Co6NiPdSi8 (R3); PET-OMat-S (machine-learned potential); Debye temperature (elastic) 548.0 K
monoclinic ordered In0.8Ga0.2Sb (Cm); PET-MAD-S 1.6 (machine-learned potential); Debye temperature (elastic) 205.6 K